Calculated properties

With DLPNO-CCSD(T)/CBS//B3LYP-D4 plus ωB97M-V/SMD solvation, we obtain for the solution-phase reaction Si(CH3)(OSiH3)3 + H3PO4 → Si(CH3)(OSiH3)2(OP(O)(OH)2) + SiH3(OH) (solvent: water) (undissociated molecules at 1 mol/L in pure water, no explicit solvent) (remark: checked against only a few measurements) a Gibbs free energy of reaction at 25 °C of 9.0 kJ/mol. With optB88-vdW//rev-vdW-DF2, we obtain for the reaction Al(Cp)* → Al* + (Cp)* on Al/Sc-terminated Al3Sc(111) (remark: the same calculation in rev-vdW-DF2 missed its lab check) an activation energy (E_a) relative to the adsorbed reactant state of 0.31 eV and an E_TS − E(gas-phase reactant) of -1.35 eV. Calculations on an O atom (bonded to 1 In and 2 Ga; 2.92 Å from the defect) at an O vacancy holding one H (charge -1; as H on metal; the missing O was bonded to 1 In, 1 Ga and 1 Zn; nearest metals In at 1.9 Å, Ga at 2.1 Å, Zn at 2.1 Å, Ga at 2.8 Å and Ga at 3.2 Å) in InGaZnO4 (amorphous) with DFT-r2SCAN (remark: not checked against measurements; a learned potential made the glass; it may ionize in a larger cell; metals trap two of the electrons, and in HSE06 such forms are almost never as stable as charge +1; without the cell's charged background, about 0.2 eV higher per unit of positive charge; with the core hole its sign may differ) yield an initial-state contribution to the O 1s binding energy shift from the average over O atoms in the defect-free film of 0.27 eV and an initial-state chemical shift of the O 1s XPS binding energy from the same atom's defect-free value of 0.02 eV. Calculations on a H–N defect pair (H(i)–N(O)) in hexagonal lanthanum oxide (charge 0, at a 6-fold site of O, C3v symmetry, local vibrational mode: the 2nd highest of 2, a bend or wag of H across its bond to N, 2-fold degenerate) with RPBE at r2SCAN's lattice yield a vibrational frequency in the harmonic approximation of 776 cm^-1. Calculations on a Ga atom (neighbours O at 1.84, 1.85, 1.98 and 2.28 Å; H at 1.60 Å; nearest metal Ga at 3.03 Å; 1.6 Å from the defect) at an O vacancy holding one H (charge +1; as H on metal; the missing O was bonded to 3 Ga; nearest metals Ga at 1.8 Å, Ga at 2.0 Å, Ga at 2.2 Å, Ga at 3.1 Å and Zn at 3.1 Å) in amorphous In-Ga-Zn oxide (In:Ga:Zn = 1:4:1) with HSE06 ΔSCF on r2SCAN geometries (remark: not checked against measurements; a learned potential made the glass; without the cell's charged background, about 0.2 eV higher per unit of positive charge) yield a ΔE_B(Ga 2p) with respect to the pristine-film Ga average of 0.19 eV. Calculations on a H–Si defect pair (H(i)–Si(Al)) in α-alumina (R-3c) (charge +1, spin 1/2, about C1 symmetry, nucleus: O with 4 Al at 1.85 to 2.00 Å and 1 H at 2.03 Å, 2.03 Å from the atom with the most spin) with r2SCAN on HSE06 geometries (remark: this charge is never the stable one; in a test radical the isotropic part was over 25% off the all-electron value) yield an isotropic ¹⁷O hyperfine constant A_iso of -43.7 MHz and an anisotropic ¹⁷O hyperfine coupling constant b (A∥ = a + 2b) of -10.3 MHz. With HSE06-D3//r2SCAN+rVV10, we obtain for Zr(NMe2)4 adsorbed on α-cristobalite SiO2(101) with 4.9 single silanols per nm² (coverage 0.61 per nm², reacted: ZrC8H26N4 (with H2 from the surface, on O)) (remark: the same calculation in r2SCAN+rVV10 missed its lab check; other products may be lower) an adsorption energy of the reacted state relative to the gas-phase molecule (negative if exothermic) of -2.75 eV. With transition-state theory on rev-vdW-DF2 on r2SCAN+rVV10 geometries, we obtain for one N2 molecule on free-standing monolayer h-BN with a ten-atom hole (two fused rings) whose 8 rim atoms each carry one H (the relaxed defect's two sides differ, and one is called the upper) (remark: not checked against measurements; rough, by a factor of ten or more; no tunnelling) a log10 k (through-sheet barrier-crossing rate k in s⁻¹ per opening, from gas at 1 bar, 25 °C) of 3.2 and a log10 k (through-sheet barrier-crossing rate k in s⁻¹ per opening, from gas at 1 bar, 400 °C) of 5.2. Calculations on LaP2Rh2 (P4/nmm) (r2SCAN structure) with r2SCAN + spin-orbit coupling yield a G/A (ballistic) across (001) of 0.257 ×10¹⁵ S/m², a G/A (ballistic) across (100) of 0.449 ×10¹⁵ S/m², a G/A (ballistic) across (110) of 0.435 ×10¹⁵ S/m², a G/A (ballistic) across (101) of 0.427 ×10¹⁵ S/m² and a G/A (ballistic) across (111) of 0.421 ×10¹⁵ S/m². With RPBE//rev-vdW-DF2, we obtain for HCHO_ads on molybdenum (110) (remark: the same calculation in rev-vdW-DF2 missed its lab check) an energy of adsorption (negative = exothermic) of -1.57 eV and a ΔE_form with CH4, H2O and H2 gases as the energy reference of 0.80 eV. With r2SCAN-D4//ωB97X-D3(BJ), we obtain for the reaction S(O)H(g) + e⁻ → SO⁺(g) + H⁻(g) + e⁻ (remark: not checked against measurements) a minimum energy thermochemically required for the reaction at 0 K of 12.31 eV. Calculations on Pd on Si's site in 4H-SiC (P63mc) (on the 2b site with 4 C neighbours at a mean 1.89 Å, with the pure elements as reservoirs) with DFT-HSE06 (remark: a hybrid suits this metal reservoir poorly; not checked against measurements) yield a formation energy in the -2 charge state with the Fermi level at the valence band maximum of 9.73 eV. Calculations on lone Pd adatom on a suspended 1H-MoS2 sheet, one layer thick, strained 2% in biaxial tension, with two nearest S vacancies on opposite surfaces with RPBE on r2SCAN+rVV10 geometries (remark: the same calculation in r2SCAN+rVV10 missed its lab check) yield an adsorption energy at the most stable site, relative to the isolated atom (positive = bound) of 3.19 eV, an energy at the top of the pass-through barrier, relative to the atom far from the sheet of -0.32 eV, an energy of the lowest-energy site referenced to the adatom on the pristine sheet of -1.55 eV and a transition-state energy for passing through the sheet, relative to an adatom on the pristine sheet of 1.32 eV. Calculations on Si-Ge bond oxidation in SiGe (modeled as a SiH2(OH)-Ge(GeH3)3 cluster) by peracetic acid (PAA) in aqueous solution (3 further explicit waters, etchant at 1 mol/L, multistep oxidation) with ωB97M-V/SMD//B3LYP-D4 (remark: this method missed its lab check; ωB97M-V's barriers for Ge and SiGe are far above those from measured etch rates) yield an in vacuo electronic energy contribution to the free energy of activation at 25 °C of 18.2 kJ/mol, a contribution of implicit solvation to the free energy of activation at 25 °C of -12.5 kJ/mol, a zero-point correction to the Gibbs free energy barrier at 25 °C of 7.3 kJ/mol, a thermal enthalpy term ΔH‡_therm of the Gibbs energy of activation at 25 °C of -0.9 kJ/mol and a contribution of the entropy of activation to ΔG‡ at 25 °C (−TΔS‡) of 61.5 kJ/mol. Calculations on the gas-phase dissociative electron attachment e⁻ + Al(acac)2 → Al(acac) + acac⁻ (acac: acetylacetonato) with r2SCAN-D4//ωB97X-D3(BJ) (remark: not checked against measurements) yield a minimum energy thermochemically required for the reaction at 0 K of 2.42 eV. Calculations on an As interstitial in cubic yttrium oxide (Ia-3) (in the lowest form on its migration path) with DFT-PBEsol (remark: a rival form or path lies close; not checked against measurements) yield a min eig(P_ij), elastic dipole tensor, q = -1, E_F − E_VBM = 0 (positive for expansion) of 19.2 eV, a median eigenvalue of P_ij for q = -1 and E_F = E_v (positive = lattice expansion) of 21.2 eV and a largest principal value of the elastic dipole tensor in charge state -1 with the Fermi level at the VBM (positive for lattice expansion) of 27.8 eV. Calculations on a Zr-for-Al substitution in Al7InN8 (Cm) (an ordered alloy, on the 4b site with 4 N neighbours at a mean 1.90 Å, with chemical potentials relative to the elements of -3.96 eV for Zr and -3.06 eV for Al) with r2SCAN with HSE06 band edges (remark: not checked against measurements) yield a formation energy in the +1 charge state with the Fermi level at the valence band maximum of -1.19 eV, a formation energy in the -1 charge state with the Fermi level at the valence band maximum of 8.01 eV and a ΔH_f (E_F = E_VBM + E_g/2) of 1.08 eV. With ωB97X-D3(BJ), we obtain for gaseous NCl3⁻ (doublet, much stretched, anion of: nitrogen trichloride) a Hirshfeld partial charge on nitrogen of -0.13 e, a lowest Cl Hirshfeld atomic charge of -0.71 e, a maximum Cl partial atomic charge (Hirshfeld) of -0.08 e, a N Hirshfeld spin population of 0.63, a minimum stockholder (Hirshfeld) spin population at an individual Cl atom of 0.09 and a highest Hirshfeld spin population among the chlorine atoms of 0.20. Calculations on the gas-phase reaction SnH3(CF3) → SnH2 + CHF3 with PBE0-D3(BJ) (remark: not checked against measurements) yield a single-step barrier height in enthalpy at 298 K of 218.8 kJ/mol and a one-step activation entropy at 298 K and 1 bar of 11 J/(mol K). With r2SCAN+rVV10, we obtain for Cu substituting for Al at the coincidence interface of Al-terminated θ-CuAl2(001) with two sheets of graphene (one antisite atom per 1.08 nm², matched at 3:20 surface cells, rotated by 15°, graphene strained by 3.5% and -0.4%) (remark: not checked against measurements; an idealized interface, with no sites tried inside the graphene) an energy change on moving the solute from a substitutional site in bulk CuAl2 to the most stable segregation site of -0.12 eV. With ωB97M-V//ωB97X-D3(BJ), we obtain for gaseous RhMeF2 (name: difluoro(methyl)rhodium) (remark: not checked against measurements) a vertical ionization potential of 10.20 eV, an IE_ad of 10.01 eV, a vertical electron affinity EA_v of 2.48 eV, an adiabatic electron affinity of 2.78 eV and a vertical electron detachment energy of the anion of 3.00 eV. Calculations on the InP(110)-supported Ag_6 cluster (bare support) (lowest form found, unreacted with the surface) with HSE06+D3(BJ)//r2SCAN+rVV10 (remark: the same calculation in r2SCAN+rVV10 missed its lab check; a larger cell may hold a lower, longer shape) yield an energy per atom to break the cluster up completely into isolated adatoms on the surface of 0.53 eV, an E_b/n relative to isolated gas-phase atoms (positive = bound) of 2.31 eV and an energy required to break up into separate 4- and 2-atom clusters on the surface of -0.33 eV. Calculations on gaseous ZnMe(OEt) (name: ethoxo(methyl)zinc) with binary-encounter-Bethe (BEB) theory on Hartree-Fock orbitals with an ωB97M-V threshold (remark: not checked against measurements) yield a peak electron-impact TICS of 13.0 Å² and an electron impact energy at maximum σ_ion of 81 eV. Calculations on Ge2LuNi2 (I4/mmm) ((111) top surface, current in that plane and perpendicular to [1-10], single crystal with fully diffuse surfaces) with r2SCAN + a Boltzmann size-effect model (remark: not checked against measurements; its bulk resistivity comes from a calculation that missed its lab check) yield a thin-film resistivity at 295 K and 5 nm thickness of 24.3 μΩ cm, a thin-film resistivity at 295 K and 10 nm thickness of 20.5 μΩ cm and a thin-film resistivity at 295 K and 20 nm thickness of 18.6 μΩ cm. With DFT-r2SCAN, we obtain for an added boron atom in amorphous Ta2N (mean over cells, at the most stable site) (remark: a learned potential made the glass) a distance from B to the nearest host atom of 2.24 Å and a coordination number of B of 6.7. With B2GP-PLYP-D3(BJ)//ωB97X-D3(BJ), we obtain for the gas-phase ion-pair formation e⁻ + Si(nBu)F3 → SiF3⁻ + nBu⁺ (rearranged) + e⁻ (remark: not checked against measurements) a minimum energy thermochemically required for the reaction at 0 K of 8.88 eV. Calculations on a regular Si-N bond near the interface of Si3N4 on the polar faces of GaN (1.1 Å into the amorphous Si3N4 from interface 2, the N face, (000-1), of GaN against Si3N4, total charge 0, reaction: Si-N + H2O → Si-OH + H-N) with RPBE (remark: one path at one site in one model; the bonds that change differ from those named; an end point may not be fully relaxed; may include a change elsewhere in the stack; the path dips below its end; not checked against measurements) yield an energy of the final state with respect to the neutral site plus free H2O of 1.03 eV. With DFT-r2SCAN, we obtain for a Ge dangling bond (backed by two O and one Ge) with added F near the interface of GeO2 on Ge(001) (model 2) (1.2 Å into the amorphous GeO2 from interface 1) (remark: one site in one model; the site was built around H, so may be tight; a lower structure may be missing; not checked against measurements) a ΔE_pass (molecular F2 reference, E_F at Ge midgap, negative if exothermic) of -4.09 eV and a ΔE_rxn for passivation (HF in, 1/2 H2 out, E_F at Ge midgap, neg. = exothermic) of -1.27 eV. Calculations on an O atom (neighbours Ga at 1.87 Å (which has 4 O), Ga at 1.91 Å (4 O), Ga at 1.93 Å (5 O); 2.3 Å from the defect) at an O vacancy (charge +2; the missing O was bonded to 3 Ga; nearest metals Ga at 2.0 Å, Ga at 2.1 Å, Ga at 2.7 Å, Ga at 3.0 Å and Ga at 3.0 Å) in Ga2O3 (amorphous) with HSE06 on r2SCAN geometries (remark: such values missed their lab check; a learned potential made the glass) yield a NQCC C_Q for ¹⁷O of 6.78 MHz and a η (EFG) of 0.19. With binary-encounter-Bethe (BEB) theory on Hartree-Fock orbitals with an ωB97M-V threshold, we obtain for gaseous Sn(SMe)4 (name: tetrakis(methanethiolato)tin) (remark: not checked against measurements) a total electron impact ionisation cross-section at 70 eV of 30.5 Å², a total electron impact ionisation cross-section at 100 eV of 28.7 Å², a total electron impact ionisation cross-section at 200 eV of 21.7 Å², a total electron impact ionisation cross-section at 500 eV of 12.2 Å² and a total electron impact ionisation cross-section at 1000 eV of 7.29 Å². With LAK, we obtain for BNi4Y (P6/mmm) (remark: not checked against measurements) a ρλ along the a axis at constant λ of 24.3 ×10⁻¹⁶ Ω m², a resistivity–mean free path product for transport along c, constant-λ approximation of 9.31 ×10⁻¹⁶ Ω m² and a ρλ averaged over directions at constant λ of 15.8 ×10⁻¹⁶ Ω m². Calculations on interstitial H at the coincidence interface of tetragonal MoSi2(110) with Ti(0001) (most stable site, one solute atom per 0.71 nm², matched at 4:9 surface cells, rotated by 0.1°, Ti strained by 2.8% and 2.5%) with DFT-r2SCAN (remark: an idealized interface, with no sites tried inside the Ti) yield a smallest H-Ti spacing around the H solute of 1.87 angstrom, a Hirshfeld-partitioned magnetic moment of solute H of 0.00 Bohr magnetons and a Voronoi volume V_V of solute H of 10.3 Å³.